First-principles data

1. LaSO (Cmce, no. 64), (110) slab, 13.4 Å film: DFT-r2SCAN mean distance to the closest neighbouring atom 2.231 Å, distance between the top and bottom atomic planes of the slab 12.69 Å, min. internuclear distance 2.090 Å